Q: What does r2SCAN meta-GGA give for MgZnSSe [P3m1]?
A: The effective mass of electrons is 0.21 m0.

Task: estimate the DFT (PBEsol) result for BiSbO4 [P21/c] (-1.5% biaxial strain in the (001) plane).
Answer: effective mass of electrons 0.48 m0

Task: estimate the DFT (PBE) result for InGaAl2O6 [R3].
Answer: effective mass of electrons 0.30 m0

Q: What does DFT (PBE) give for ordered Ge0.75Si0.25O2 [C2/m]?
A: The effective mass of electrons is 0.28 m0.

Task: estimate the LAK result for Na2TaNbO6 [Pmm2] (remark: doubtful).
Answer: effective mass of electrons 0.51 m0

Q: What does TPSS give for In8GeSiO16 [P-1] (at 2 GPa)?
A: The effective mass of electrons is 0.22 m0.

Task: estimate the DFT (PBEsol) result for YAl7N8 [P4/mmm] (remark: doubtful: the gap is so narrow that the bands may be inverted).
Answer: effective mass of electrons 0.10 m0

Q: What does PBE+D3(BJ) give for In3GaTe2Se2 [P3m1] (uniaxial strain ε = -0.5% along [1-100]) (remark: doubtful: the gap is so narrow that the bands may be inverted)?
A: The effective mass of electrons is 0.05 m0.

Q: What does DFT (PBEsol) give for ordered Mg0.8Zn0.2O [I4/mmm]?
A: The effective mass of electrons is 0.34 m0.

Task: estimate the rSCAN result for SI2 [P4_2/mnm] (constrained to the SeI2 lattice).
Answer: effective mass of electrons 0.37 m0

Q: What does r2SCAN meta-GGA give for ZnTlGaO4 [R3m]?
A: The effective mass of electrons is 0.17 m0.

Task: estimate the DFT (PBEsol) result for a sheet of In2Ga4Se3S3 (+3% uniaxial strain along a shortest lattice vector).
Answer: effective mass of electrons 0.20 m0

Q: What does PBE+D3 give for Zn2SSe [P3m1] (-3% biaxial strain in the (0001) plane)?
A: The effective mass of electrons is 0.14 m0.

Task: estimate the RPBE result for ordered In0.5Ga0.5Se [I222].
Answer: effective mass of electrons 0.45 m0

Task: estimate the DFT (PBEsol) result for MgZnSiO4 [Imma].
Answer: effective mass of electrons 0.34 m0

When TiO2 (anatase, I41/amd) is measured, the electron mass is 1 m_e (single crystal).
Q: What does SCAN give for baddeleyite-type TiO2 [P21/c] (remark: doubtful)?
A: The effective mass of electrons is 2.01 m0.

Task: estimate the DFT (PBE) result for NaMnBi [P4/nmm] ((110) biaxial strain, ε = -1.5%) (remark: doubtful: the result may have an error that comes from the set-up or the analysis).
Answer: effective mass of electrons 1.25 m0

Q: What does DFT (PBE) give for Sr2MgWO6 [I4/m]?
A: The effective mass of electrons is 1.24 m0.

Task: estimate the DFT (PBEsol) result for Cu2ZnTiS4 [Pmn2_1] (remark: doubtful).
Answer: effective mass of electrons 1.70 m0

Q: What does DFT (PBEsol) give for Ruddlesden-Popper Sr2SnO4 [I4/mmm] (+2% biaxial strain in the (001) plane)?
A: The effective mass of electrons is 0.35 m0.

Task: estimate the DFT (PBEsol) result for Sr2HgB2O6 [R-3m].
Answer: effective mass of electrons 0.38 m0

Task: estimate the DFT (PBE) result for a sheet of SnSe (+1% biaxial strain in its plane) (remark: doubtful).
Answer: effective mass of electrons 0.16 m0

Task: estimate the DFT (PBEsol) result for rock-salt LiCl.
Answer: effective mass of electrons 0.46 m0

Task: estimate the r2SCAN meta-GGA result for Cs2Sn2Cl3Br3 [Pmm2] (+2.4% (001) biaxial strain, out-of-plane dimension fixed).
Answer: effective mass of electrons 0.26 m0

Q: What does r2SCAN+rVV10 give for Sr3HfTi2O9 [P4/mmm] (uniaxial strain ε = -2.4% along [001])?
A: The effective mass of electrons is 0.68 m0.

Q: What does DFT (PBE) give for Mg3SSeTe [P3m1] (uniaxial strain ε = -0.5% along [11-20])?
A: The effective mass of electrons is 0.21 m0.

Q: What does DFT-LDA give for SrCaTi2O6 [I-42m] ((001) biaxial strain, ε = +1.6%) (remark: doubtful)?
A: The effective mass of electrons is 1.37 m0.

Task: estimate the DFT-LDA result for MgHgSeTe [R3m].
Answer: effective mass of electrons 0.04 m0

Task: estimate the GLLB-SC result for tetragonal scheelite NaO4I ((001) biaxial strain, ε = +3%).
Answer: effective mass of electrons 0.89 m0

Q: What does PBE+D3(BJ) give for WMoS2Se2 [P3m1] (+1% (0001) biaxial strain, out-of-plane dimension fixed) (remark: doubtful: the k-points may have missed a band edge, or a crossing of bands)?
A: The effective mass of electrons is 0.56 m0.

Q: What does DFT (PBEsol) give for Sc2GaAlO6 [R3]?
A: The effective mass of electrons is 0.70 m0.

Task: estimate the mBJ result for CO2 [P6222] (at 12 GPa).
Answer: effective mass of electrons 1.35 m0